crystal & system & theory & remark & total electron-impact ionization cross section at 200 eV [Å²] & total electron-impact ionization cross section at 500 eV [Å²] & total electron-impact ionization cross section at 1000 eV [Å²] \\
\hline
gaseous SiCl3(OH) & name: trichloro(hydroxy)silane & binary-encounter-Bethe (BEB) theory on G0W0 levels//ωB97X-D3(BJ) & not checked against measurements & 10.8 & 6.25 & 3.77 \\